Computed values

With OFR2, we obtain for Ti2MoCu (Fm-3m) a density of states within about 0.2 eV of the Fermi level of 0.787 states/eV per atom and a mean Fermi velocity of 3.625 10⁵ m/s.
Calculations on SmRuGe (P4/nmm) with DFT-PBEsol yield a density of states within about 0.2 eV of the Fermi level of 3.756 states/eV per atom, a spin polarisation near the Fermi level of 91.90 % and a largest spin moment on one atom of 5.629 μB.
Calculations on Mg2HfPb (P4/mmm) (under +6.75% shear between [100] and [001]) with DFT-PBEsol yield a density of states within about 0.2 eV of the Fermi level of 0.471 states/eV per atom, a mean Fermi velocity of 5.714 10⁵ m/s, an energy relative to the unstrained cell of 15.07 meV/atom and a shear stress of 3.366 GPa.
With r2SCAN+rVV10, we obtain for NaWF6 (Fm-3m) (remark: doubtful: the average over energy may be far from the value at the Fermi level itself, and can even change the other way) a density of states within about 0.2 eV of the Fermi level of 1.848 states/eV per atom.
With DFT-r2SCAN, we obtain for TaNi7 (Fm-3m) a density of states within about 0.2 eV of the Fermi level of 0.858 states/eV per atom.
With r2SCAN+D3(BJ), we obtain for ordered Si0.5Ge0.125Sn0.375 (P3m1) (under biaxial strain of +0.8% in the (0001) plane) a density of states within about 0.2 eV of the Fermi level of 0.020 states/eV per atom, an energy relative to the unstrained cell of 1.556 meV/atom and a mean in-plane stress, positive in tension of 1.222 GPa.
With DFT-HSE06, we obtain for CoSe2 (C2/m) a density of states within about 0.2 eV of the Fermi level of 0.157 states/eV per atom.
With DFT-r2SCAN, we obtain for Mo2Ag3Co3 (Amm2) (+3% uniaxial deformation along [010], cell otherwise fixed) a density of states within about 0.2 eV of the Fermi level of 0.604 states/eV per atom, a spin polarisation near the Fermi level of 26.65 % and a largest spin moment on one atom of 1.643 μB.
Calculations on Y3AgPd2Si2Ge (Amm2) with DFT-PBEsol yield a density of states within about 0.2 eV of the Fermi level of 0.581 states/eV per atom.
Calculations on MnFe6 (C2/m) (uniaxially strained by +2% along [010]) with N12 (remark: not the ground state; doubtful) yield a density of states within about 0.2 eV of the Fermi level of 1.640 states/eV per atom, a spin polarisation near the Fermi level of -3.38 % and a largest spin moment on one atom of 0.971 μB.
With DFT-PBEsol, we obtain for bcc Nb (under +1.8% shear between [110] and [001]) a density of states within about 0.2 eV of the Fermi level of 1.527 states/eV per atom and a mean Fermi velocity of 5.601 10⁵ m/s.
Calculations on CuO (R3m) ((0001) plane strained biaxially by +2.4%, remaining dimensions unchanged) with DFT-PBEsol yield a density of states within about 0.2 eV of the Fermi level of 1.270 states/eV per atom, an energy relative to the unstrained cell of 10.88 meV/atom and a mean in-plane stress, positive in tension of 6.577 GPa.
With DFT-HSE06, we obtain for Sc3Cu2Hg (P4/mmm) a density of states within about 0.2 eV of the Fermi level of 0.460 states/eV per atom.
With DFT-PBEsol, we obtain for Ca2Cd4Zn3Ga (P-4m2) (remark: doubtful) a density of states within about 0.2 eV of the Fermi level of 0.418 states/eV per atom.
With vdW-DF2, we obtain for NiPSiO (Pmc2_1) (cell parameters taken from MnPSiO) a density of states within about 0.2 eV of the Fermi level of 0.490 states/eV per atom.
With DFT (LDA), we obtain for SrPd2CdAl (I-4m2) (cell parameters taken from SrPd2GaAl) a density of states within about 0.2 eV of the Fermi level of 0.425 states/eV per atom.
Calculations on IrCo2CuGa4 (R-3m) with DFT-PBEsol yield a density of states within about 0.2 eV of the Fermi level of 0.519 states/eV per atom, a shear modulus (Hill average) of 31.03 GPa, a Young's modulus (Hill average) of 88.26 GPa, an elastic constant C11 of 285.9 GPa, an elastic constant C12 of 148.7 GPa and an elastic constant C13 of 127.1 GPa.
Calculations on ε-TaN (P-62m) (uniaxially strained by +1% along [1-100]) with TM (remark: doubtful: the average over energy may be far from the value at the Fermi level itself, and can even change the other way) yield a density of states within about 0.2 eV of the Fermi level of 0.096 states/eV per atom.
Calculations on Ir3Zn4 (R-3m) with AM05 yield a density of states within about 0.2 eV of the Fermi level of 0.682 states/eV per atom.
Calculations on Ru2Al3 (I4/mmm) (-1.5% biaxial strain in the (001) plane, other dimensions held) with OFR2 yield a density of states within about 0.2 eV of the Fermi level of 0.264 states/eV per atom, an energy relative to the unstrained cell of 10.03 meV/atom and a mean in-plane stress, positive in tension of -7.750 GPa.
With DFT-r2SCAN, we obtain for AuAg2Sn4 (C2/m) a density of states within about 0.2 eV of the Fermi level of 0.377 states/eV per atom.
With r2SCAN+rVV10, we obtain for Sc2C (P-3m1) (-2.25% biaxial strain in the (0001) plane) a density of states within about 0.2 eV of the Fermi level of 0.696 states/eV per atom, a mean Fermi velocity of 2.285 10⁵ m/s, an energy relative to the unstrained cell of 15.30 meV/atom and a mean in-plane stress, positive in tension of -6.320 GPa.
With r2SCAN+rVV10, we obtain for Pd2NiGe4 (R-3m) a density of states within about 0.2 eV of the Fermi level of 0.366 states/eV per atom.
With LAK, we obtain for Sn3Te4 (R-3m) (-0.75% biaxial strain in the (0001) plane) a density of states within about 0.2 eV of the Fermi level of 0.189 states/eV per atom.